First-principles data

Ge, S on a lattice site neighboring Bi on a lattice site, at the measured lattice, charge 0, spin 1/2, about Cs symmetry, nucleus: Ge with 4 Ge at 2.45 Å, 4.0 Å from the atom with the most spin, mean of 2 alike | PBEsol on HSE06 geometries (remark: this charge is never the stable one; sensitive to the k-mesh; the isotropic part lacks core polarization) | isotropic ⁷³Ge hyperfine constant: -21.4 MHz | anisotropic ⁷³Ge hyperfine coupling constant b (A∥ = a + 2b): -1.47 MHz
α-quartz GeO₂ (P3₁21), Y at the Ge position neighboring P at the Ge position, charge +1, spin 1/2, about C1 symmetry, nucleus: Ge with 4 O at 1.74 Å, 4.42 Å from the atom with the most spin | DD-PBE0 on HSE06 geometries (remark: a lower, rearranged state exists; the isotropic part lacks core polarization) | isotropic ⁷³Ge hyperfine constant: 0.71 MHz | anisotropic ⁷³Ge hyperfine coupling constant b (A∥ = a + 2b): -0.01 MHz
zinc-blende Si₀.₅Ge₀.₅, Ag at the Si position, an ordered alloy, charge 0, spin 1/2, about Cs symmetry, nucleus: Ge with 3 Si at 2.35 to 2.40 Å and 1 Ag at 2.51 Å, 4.02 Å from the atom with the most spin | DFT-HSE06 (remark: not the lowest state that a search found; not HSE06's ground state; may be spin-contaminated; sensitive to the k-mesh; rough, as it's sensitive to the k-mesh; the isotropic part lacks core polarization) | isotropic ⁷³Ge hyperfine constant: 50.5 MHz | anisotropic ⁷³Ge hyperfine coupling constant b (A∥ = a + 2b): 13.9 MHz